DFT results

Formula, Space group, Method, Result
Mg3Rh4Si, No. 166, DFT (r2SCAN), interband ε2 (0.5 eV) 47; interband ε2 (0.75 eV) 26; interband ε2 (1 eV) 22; interband ε2 (1.25 eV) 18; interband ε2 (1.5 eV) 17; interband ε2 (2 eV) 15
Sc6Ru7Ga16, Fm-3m, DFT (r2SCAN), interband ε2 (3 eV) 9.3; interband ε2 (5 eV) 9.8
Ti2Mo2C3, No. 12, DFT (r2SCAN), interband ε2 (0.5 eV) 62; interband ε2 (0.75 eV) 37; interband ε2 (1 eV) 30; interband ε2 (1.25 eV) 28; interband ε2 (1.5 eV) 27; interband ε2 (2 eV) 23
HfMoAs4, Cm, DFT (r2SCAN), interband ε2 (3 eV) 21; interband ε2 (5 eV) 14
MgPdSn, No. 216, DFT (r2SCAN), interband ε2 (0.5 eV) 49; interband ε2 (0.75 eV) 32; interband ε2 (1 eV) 17; interband ε2 (1.25 eV) 7.2; interband ε2 (1.5 eV) 4.1; interband ε2 (2 eV) 1.9
KNp2Se6, No. 71, r²SCAN+rVV10, interband ε2 (3 eV) 3.7; interband ε2 (5 eV) 6.1
Ca2AgGa6Sn, No. 115, DFT (r2SCAN), interband ε2 (3 eV) 19; interband ε2 (5 eV) 5.7
body-centered cubic Li, -, DFT (r2SCAN), interband ε2 (3 eV) 0.00; interband ε2 (5 eV) 0.81
Hf2RuSi2, No. 12, DFT (r2SCAN), interband ε2 (0.5 eV) 39; interband ε2 (0.75 eV) 43; interband ε2 (1 eV) 33; interband ε2 (1.25 eV) 25; interband ε2 (1.5 eV) 19; interband ε2 (2 eV) 20
YScIr, P-62m, DFT (r2SCAN), interband ε2 (3 eV) 13; interband ε2 (5 eV) 8.3
La3CoIn, No. 194, DFT (r2SCAN), interband ε2 (3 eV) 14; interband ε2 (5 eV) 6.9
SrNiP2, Cmcm, DFT (r2SCAN), interband ε2 (3 eV) 8.1; interband ε2 (5 eV) 8.5
Ag12Ga3Sn, No. 123, DFT (r2SCAN), interband ε2 (0.5 eV) 72; interband ε2 (0.75 eV) 33; interband ε2 (1 eV) 39; interband ε2 (1.25 eV) 23; interband ε2 (1.5 eV) 12; interband ε2 (2 eV) 4.3
Ba2RhAu3Sn4, No. 115, DFT (r2SCAN), interband ε2 (3 eV) 9.4; interband ε2 (5 eV) 7.0
Hf3PdAl3, No. 63, DFT (r2SCAN), interband ε2 (3 eV) 12; interband ε2 (5 eV) 9.8
MgAl, No. 51, DFT (r2SCAN), interband ε2 (3 eV) 6.4; interband ε2 (5 eV) 1.2